Calculated properties

2H-ZnS
functional: an optimally tuned hybrid with spin-orbit coupling
theoretical band gap: 4.06 eV
measured: band gap = 3.91 eV (2H, 2 K, gap at Gamma)

CaO2 (calcium oxide) [Pnma, #62]
functional: DFT-r2SCAN
theoretical band gap: 3.19 eV

Ba-Cd-Sn compound BaCdSn [P63/mmc, #194]
functional: DFT-r2SCAN
theoretical band gap: 0.00 eV

TlHfF5 [Cmcm]
functional: DFT-HSE06
theoretical band gap: 5.09 eV

tetragonal Ruddlesden-Popper Sr3Hf2O7 [I4/mmm, #139]
functional: r²SCANh
theoretical band gap: 5.14 eV

LiPbAcO4 (lithium lead actinium oxide) [P4/nmm, #129]
functional: DFT-r2SCAN
theoretical band gap: 0.95 eV

NiTiN2 (nickel titanium nitride) [R-3m, #166]
functional: DFT-r2SCAN
theoretical band gap: 1.05 eV

Al3O3(BO3) [P-3, #147]
functional: r²SCAN+rVV10
theoretical band gap: 6.85 eV

Li8Tc6O25 (lithium technetium oxide) [P1, #1]
functional: DFT-r2SCAN
theoretical band gap: 1.97 eV

Ca2NI [P63/mmc]
functional: DFT-HSE06
theoretical band gap: 3.42 eV

Sc3NiCuSi (scandium nickel copper silicide) [Amm2, #38], no spin
functional: DFT-r2SCAN
theoretical band gap: 0.00 eV

Rb2NiH4 (rubidium nickel hydride) [I4/mmm, #139]
functional: DFT-r2SCAN
theoretical band gap: 1.51 eV